Calculated properties

At the r²SCAN level, ZrSrTeO6 [P312, No. 149] shows a V/N of 14.9 Å³/atom.

At the r2SCAN+rVV10 level, ordered RuIn0.2Al0.8 [P4/mmm, No. 123] shows a density of states within about 0.2 eV of the Fermi energy of 0.822 states/eV per atom.

At the HSE06 level, Zr4PSe5 [C2/m, No. 12] (+2.4% (001) biaxial strain) shows a density of states within about 0.2 eV of the Fermi energy of 0.261 states/eV per atom, a ΔE vs. the undeformed cell of 12.90 meV/atom and a ⟨σ_∥⟩ (tension positive) of 3.571 GPa.

At the PET-MAD-S 1.6 (machine-learned potential) level, BiSn2Au4Sb [P2, No. 3] shows a formation energy from the elements of 0.01 eV per atom.

At the MACE-MPA-0 (machine-learned potential) level, VGe2 [P6222, No. 180] (+3.6% (11-20) biaxial strain) shows a ΔE vs. the undeformed cell of 35.70 meV/atom and a ⟨σ_∥⟩ (tension positive) of 9.704 GPa.

According to PBEsol, SrGa2P2 [P63/mmc] has a formation energy from the elements of -0.67 eV per atom.

According to MACE-MPA-0 (machine-learned potential), Cd3ZnS2Se2 [R-3m] has a formation energy from the elements of -0.48 eV per atom.

According to r2SCAN+rVV10, ordered Sn0.5Si0.5C3 [Amm2, No. 38] (-1% [010] uniaxial strain) has a ΔE vs. the undeformed cell of 0.156 meV/atom and a stress along the uniaxial loading direction (positive for tension) of -0.236 GPa.